First-principles data

a 4-layer stack of MoSe2 in AbA CaC AbA BaB stacking, sites lettered from the bottom, anions in capitals by optB86b-vdW (remark: not checked against measurements) -> average electrostatic potential at the atoms of layer 2 relative to those of layer 1 (layers numbered from the bottom) 58.1 mV, average electrostatic potential at the atoms of layer 3 relative to those of layer 2 (layers numbered from the bottom) -49.5 mV, average electrostatic potential at the atoms of layer 4 relative to those of layer 3 (layers numbered from the bottom) -10.5 mV
4-layer WS2 slab with the stacking sequence AbA/BcB/CaC/BcB, stacking listed bottom to top, anions in uppercase by r2SCAN+rVV10 (remark: not checked against measurements) -> average electrostatic potential at the atoms of layer 2 relative to those of layer 1 (layers numbered from the bottom) -46.5 mV, transferred electron density Δn from layer 1 (lower) to layer 2 (upper) 1.60 ×10¹² cm⁻², average electrostatic potential at the atoms of layer 3 relative to those of layer 2 (layers numbered from the bottom) -54.3 mV, transferred electron density Δn from layer 2 (lower) to layer 3 (upper) 1.70 ×10¹² cm⁻², average electrostatic potential at the atoms of layer 4 relative to those of layer 3 (layers numbered from the bottom) 46.0 mV, transferred electron density Δn from layer 3 (lower) to layer 4 (upper) -1.62 ×10¹² cm⁻²
stack of α-In2Se3-type In2S3 (fourfold side up), α-In2Se3-type In2S3 (fourfold side down) and α-In2Se3-type In2S3 (fourfold side up) (bottom to top) in AcBbA BcCaB CbAaC stacking, stacking listed bottom to top, anions in uppercase by r2SCAN+rVV10 (remark: not checked against measurements) -> average electrostatic potential at the atoms of layer 2 relative to those of layer 1 (layers numbered from the bottom) 30.3 mV, transferred electron density Δn from layer 1 (lower) to layer 2 (upper) -0.10 ×10¹² cm⁻², average electrostatic potential at the atoms of layer 3 relative to those of layer 2 (layers numbered from the bottom) -11.3 mV, transferred electron density Δn from layer 2 (lower) to layer 3 (upper) -0.33 ×10¹² cm⁻²
few-layer WSe2 (4 layers, stacking order AbA CaC AbA BaB), stacking listed bottom to top, anions in uppercase by rev-vdW-DF2 with spin-orbit coupling (remark: not checked against measurements) -> average electrostatic potential at the atoms of layer 2 relative to those of layer 1 (layers numbered from the bottom) 59.8 mV, average electrostatic potential at the atoms of layer 3 relative to those of layer 2 (layers numbered from the bottom) -50.8 mV, average electrostatic potential at the atoms of layer 4 relative to those of layer 3 (layers numbered from the bottom) -10.6 mV
5-layer stack of MoS2 in AbA BcB CbC AcA CaC stacking, stacking listed bottom to top, anions in uppercase by rev-vdW-DF2 (remark: not checked against measurements) -> average electrostatic potential at the atoms of layer 2 relative to those of layer 1 (layers numbered from the bottom) -53.1 mV, average electrostatic potential at the atoms of layer 3 relative to those of layer 2 (layers numbered from the bottom) 0.0 mV, average electrostatic potential at the atoms of layer 4 relative to those of layer 3 (layers numbered from the bottom) 61.8 mV, average electrostatic potential at the atoms of layer 5 relative to those of layer 4 (layers numbered from the bottom) -9.0 mV
4-layer stack of InSe in AbbA BccB CaaC BccB stacking, stacking listed bottom to top, anions in uppercase by DFT-LDA (remark: not checked against measurements) -> average electrostatic potential at the atoms of layer 2 relative to those of layer 1 (layers numbered from the bottom) 6.0 mV, average electrostatic potential at the atoms of layer 3 relative to those of layer 2 (layers numbered from the bottom) -15.1 mV, average electrostatic potential at the atoms of layer 4 relative to those of layer 3 (layers numbered from the bottom) -2.1 mV
3-layer stack of GaSe in AbbA CaaC AbbA stacking, stacking listed bottom to top, anions in uppercase by r2SCAN+rVV10 (remark: not checked against measurements) -> average electrostatic potential at the atoms of layer 2 relative to those of layer 1 (layers numbered from the bottom) 25.5 mV, transferred electron density Δn from layer 1 (lower) to layer 2 (upper) -0.73 ×10¹² cm⁻², average electrostatic potential at the atoms of layer 3 relative to those of layer 2 (layers numbered from the bottom) -25.5 mV, transferred electron density Δn from layer 2 (lower) to layer 3 (upper) 0.73 ×10¹² cm⁻²
3-layer stack of BN in Ab Ba Ab stacking, stacking listed bottom to top, anions in uppercase by rev-vdW-DF2 (remark: not checked against measurements) -> average electrostatic potential at the atoms of layer 2 relative to those of layer 1 (layers numbered from the bottom) 26.9 mV, average electrostatic potential at the atoms of layer 3 relative to those of layer 2 (layers numbered from the bottom) -26.9 mV
4-layer stack of H-MoTe2 in AbA CaC BcB CbC stacking, stacking listed bottom to top, anions in uppercase by DFT-LDA (remark: not checked against measurements) -> average electrostatic potential at the atoms of layer 2 relative to those of layer 1 (layers numbered from the bottom) 79.6 mV, average electrostatic potential at the atoms of layer 3 relative to those of layer 2 (layers numbered from the bottom) 67.5 mV, average electrostatic potential at the atoms of layer 4 relative to those of layer 3 (layers numbered from the bottom) -10.5 mV
stack of α-In2Se3 (fourfold side down), α-In2Se3 (fourfold side down) and α-In2Se3 (fourfold side up) (bottom to top) in AbBcA CaAbC BaCcB stacking, stacking listed bottom to top, anions in uppercase by rev-vdW-DF2 with spin-orbit coupling (remark: not checked against measurements; rough, as the gap is nearly or fully closed) -> average electrostatic potential at the atoms of layer 2 relative to those of layer 1 (layers numbered from the bottom) -762.4 mV, average electrostatic potential at the atoms of layer 3 relative to those of layer 2 (layers numbered from the bottom) 60.2 mV
stack of α-In2Se3-type Ga2Se3 (fourfold side down), α-In2Se3-type Ga2Se3 (fourfold side up) and α-In2Se3-type Ga2Se3 (fourfold side down) (bottom to top) in AbBcA BcAaB AbBcA stacking, stacking listed bottom to top, anions in uppercase by HSE06 on r2SCAN+rVV10 geometries (remark: not checked against measurements) -> average electrostatic potential at the atoms of layer 2 relative to those of layer 1 (layers numbered from the bottom) 7.0 mV, average electrostatic potential at the atoms of layer 3 relative to those of layer 2 (layers numbered from the bottom) -8.8 mV
a 5-layer stack of GaS in AbbA CaaC AbbA CaaC AbbA stacking, sites lettered from the bottom, anions in capitals by r2SCAN+rVV10 (remark: not checked against measurements) -> average electrostatic potential at the atoms of layer 2 relative to those of layer 1 (layers numbered from the bottom) 16.9 mV, transferred electron density Δn from layer 1 (lower) to layer 2 (upper) -0.54 ×10¹² cm⁻², average electrostatic potential at the atoms of layer 3 relative to those of layer 2 (layers numbered from the bottom) -10.8 mV, transferred electron density Δn from layer 2 (lower) to layer 3 (upper) 0.54 ×10¹² cm⁻², average electrostatic potential at the atoms of layer 4 relative to those of layer 3 (layers numbered from the bottom) 10.8 mV, transferred electron density Δn from layer 3 (lower) to layer 4 (upper) -0.54 ×10¹² cm⁻²